Compound	Case	Method	Remark	Result
P21/c ZrO2 with 6.25% of the cations replaced by Er, charge-balanced by O vacancies at 1.56% site concentration	0% biaxial strain relative to the polar phase's (001) plane, lowest-energy orientation for this phase, one Zr30Er2O63 SQS cell	r2SCAN+rVV10	-	mean q_B(Er) 2.21 e; mean q_B(Zr) 2.68 e; mean q_B(O) -1.34 e
polar orthorhombic Hf0.5Zr0.5O2 (space group 29) with cation-site Er at 6.25% and compensating O vacancies on 1.56% of the O sublattice	(001) growth plane, -2% biaxial strain, disorder represented by a single quasi-random Hf15Zr15Er2O63 supercell	r2SCAN+rVV10	-	mean q_B(Er) 2.19 e; mean q_B(Hf) 2.72 e; mean q_B(Zr) 2.68 e; mean q_B(O) -1.36 e
Er-doped antipolar orthorhombic Pbca HfO2 with 18.8% Er on the cation sites and 4.69% charge-compensating O vacancies on the O sites	fully relaxed, single Hf26Er6O61 SQS	r2SCAN+rVV10	a more distorted form of the stress-free antipolar phase is lower	mean q_B(Er) 2.21 e; mean q_B(Hf) 2.72 e; mean q_B(O) -1.38 e